1. CH₃C-covered Si-terminated CoSi₂(111), in-plane cell area 1.12 nm²: rev-vdW-DF2 (remark: the surface itself rearranges) work function (3.6 per nm²) 4.04 eV, mean Bader charge per adsorbate (3.6 per nm²) -1.18 e, work function (5.4 per nm²) 4.07 eV, mean Bader charge per adsorbate (5.4 per nm²) -1.35 e, work function (6.3 per nm²) 3.98 eV, mean Bader charge per adsorbate (6.3 per nm²) -1.43 e